Calculated properties

compound	system	method	d(O–In) at the TS (bond formed) [Å]	d(H–P) at the TS (bond formed) [Å]	transition-state interatomic distance of the O–H bond broken in the reaction [Å]	lower bound on the imaginary frequency of the transition state [1/cm]
clean cation-polar (A) InP(111)-2×2 surface	reaction H2O(g) → OH* + H* (dissociative adsorption; OH goes to the In atom and H to the P atom) at two bonded surface atoms (bare In and bare P), 1.80 nm² cell	r²SCAN+rVV10	2.14	1.54	1.56	800